Computed values

stannite-type Cu2ZnSnS4, +3% uniaxial strain along [100]; PET-OMat-S (machine-learned potential); energy relative to the unstrained cell: 2.840 meV/atom; uniaxial stress, positive in tension: 1.523 GPa
InAl2NP2 [P3m1], at 4 GPa; r²SCAN; volume: 17.9 Å³ per atom
VTi3C4 [Cmmm]; GGA-PBEsol; volume: 9.6 Å³ per atom
Sr3Se2Te [P-3m1]; LDA; mean electron effective mass: 0.35 electron masses